First-principles data

| formula | space group | system | functional | remark | result |
|---|---|---|---|---|---|
| CuIr | P-6m2 | - | r2SCAN | doubtful: it includes the strain energy of another functional's geometry | heat of formation 0.1 eV/atom |
| Sn2GeSiO8 | Cmm2 | - | SevenNet-l3i5 (machine-learned potential) | without LO-TO splitting | ω_max(Γ) 794 cm^-1 |
| Zn4SSe3 | P3m1 | - | PET-MAD-S 1.6 (machine-learned potential) | - | heat of formation -0.9 eV/atom |
| L1₀-ordered AgAu | - | - | PBE | - | ρ 14.21 g/cm^3; mean NN distance 2.909 Å |
| GaTe | - | nanosheet, +6% uniaxial strain in its plane, at right angles to a shortest lattice vector | PBE | - | electron affinity χ 4.2 eV |
| NiCo4Hf5 | P4/mmm | +3% biaxial strain in the (001) plane | r2SCAN+rVV10 | - | N(E) within ~0.2 eV of E_F 0.557 states/eV per atom; DOS spin polarization near E_F 32.64 %; largest local magnetic moment (spin contribution) 1.423 μB |
| Cu3Au-type Ir3Ta | - | +2.25% biaxial strain in the (001) plane | PBEsol | - | lowest zone-center optical phonon frequency (negative if imaginary) 110.0 cm^-1 |
| Hf4S5Se3 | - | nanosheet | PBEsol | - | mean NN distance 2.563 Å; vertical distance between the top and bottom atoms 3.277 Å; unit cell dimension a 3.656 Å; cell parameter along the b axis 12.64 Å; ⟨d_NN⟩ (Hf site, 6-fold coordination) 2.584 Å |